Simulation summary

r2SCAN+rVV10 run on clean Pt(111) surface, reaction C6H15O3Si* → C6H14O3Si + H* at a full inhibitor layer of trimethoxy(propyl)silane (bound by Si(nPr)(OMe)3 → SiC6H15O3* + ½ H2; 1.8 per nm²), 1.67 nm² cell finished: QTAIM charge of the reacting Pt atom at the transition state = 0.04 e, QTAIM charge of the reacting H atom at the transition state = 0.00 e